## amorphous MoO3 with 4.1 OH per nm² (a model of molybdenum's native oxide) versus amorphous SiO2 with 4.1 OH per nm², initial uptake of bis(ethylbenzene)molybdenum with no inhibitor, precursor at 10 Pa
transition-state theory on HSE06-D3(BJ)//r2SCAN+rVV10 (no better than guessing on published processes) results
remark: r2SCAN+rVV10 missed its lab check on sticking probabilities; first steps on ideal surfaces, not a film's selectivity; one patch of a glass that a learned potential made; the limits are for a further step that takes 1 s or no time; the slab has a lower form; this approach missed its lab check on selectivity; uptake on SiO2 is rough; uptake on oxidised Mo may be too high
lower bound on log₁₀(r_Mo,ox/r_SiO2) for oxidized Mo at 150 °C: 6.0
lower bound on log₁₀(r_Mo,ox/r_SiO2) for oxidized Mo at 250 °C: 6.0
lower bound on log₁₀(r_Mo,ox/r_SiO2) for oxidized Mo at 350 °C: 5.9
upper bound on log10(r_ox-Mo/r_SiO2) at 150 °C: 8.4
upper bound on log10(r_ox-Mo/r_SiO2) at 250 °C: 10.5
upper bound on log10(r_ox-Mo/r_SiO2) at 350 °C: 12.0